DFT results

According to hybrid DFT (HSE06), Y2Co6Al3B in P-6m2 (-1% uniaxial strain along [0001]) (remark: doubtful) has a volume of 14.7 Å³/atom. According to PET-OMAD-S (machine-learned potential), Al<sub>5</sub>Cu<sub>2</sub>Ta in I4/mmm (under 6 GPa pressure) has a volume of 13.7 Å³/atom.